LaLuBi2O6 in R3
functional: r²SCAN+D4
magnetic moment per atom: 0.00 Bohr magnetons per atom

InGa3O6 in R3
functional: HSE06
magnetic moment per atom: 0.00 Bohr magnetons per atom

Sc₂Re₃Al in P6₃/mmc
functional: r²SCAN
magnetic moment per atom: 0.00 Bohr magnetons per atom

PbI2 in Pn-3m
functional: r²SCAN+rVV10
magnetic moment per atom: 0.00 Bohr magnetons per atom

PbCN₂ in C2/m
functional: r²SCAN
magnetic moment per atom: 0.00 Bohr magnetons per atom

RbCaF3 in Pm-3m
functional: r²SCAN+rVV10
magnetic moment per atom: 0.00 Bohr magnetons per atom

IrBe₂ in P4/nmm
functional: PBEsol
magnetic moment per atom: 0.00 Bohr magnetons per atom

NH₃F in R3̄m
functional: r²SCAN+rVV10
magnetic moment per atom: 0.00 Bohr magnetons per atom

MnSiP₂ in I4̄2d
functional: r²SCAN+rVV10
magnetic moment per atom: 0.00 Bohr magnetons per atom

YbH2 in P-62m
functional: r²SCAN
magnetic moment per atom: 0.00 Bohr magnetons per atom

Na2CN2 in C2/m
functional: r²SCAN+rVV10
magnetic moment per atom: 0.00 Bohr magnetons per atom

Ar₂Hg in P3̄m1
functional: r²SCAN+D4
magnetic moment per atom: 0.00 Bohr magnetons per atom

Sn₃Sb₅ in P3̄m1
functional: r²SCAN
magnetic moment per atom: 0.00 Bohr magnetons per atom

marcasite-type OsSb₂
functional: r²SCAN
magnetic moment per atom: 0.00 Bohr magnetons per atom

Hf₃Zr₃RuIn₂ in P6̄2m
functional: r²SCAN
magnetic moment per atom: 0.00 Bohr magnetons per atom

LiAgSe in P4/nmm
functional: r²SCAN
magnetic moment per atom: 0.00 Bohr magnetons per atom

low kalsilite (KAlSiO₄)
functional: HSE06
magnetic moment per atom: 0.00 Bohr magnetons per atom

HgIn in P-3m1
functional: r²SCAN+rVV10
magnetic moment per atom: 0.00 Bohr magnetons per atom

CuPN₂ in R3̄m
functional: r²SCAN
magnetic moment per atom: 0.00 Bohr magnetons per atom

NaCdBi in Pnma
functional: r²SCAN+rVV10
magnetic moment per atom: 0.00 Bohr magnetons per atom

IrOsO₂Br₄ in C2/m
functional: optB86b-vdW
remark: the magnetic order is undecided
magnetic moment per atom: 0.01 Bohr magnetons per atom

LiCu₃Be₂ in P4/mmm
functional: r²SCAN
magnetic moment per atom: 0.00 Bohr magnetons per atom

LaAgPb in P6₃mc
functional: r²SCAN
magnetic moment per atom: 0.00 Bohr magnetons per atom

RbCaH₂F in P4/mmm
functional: r²SCAN+rVV10
magnetic moment per atom: 0.00 Bohr magnetons per atom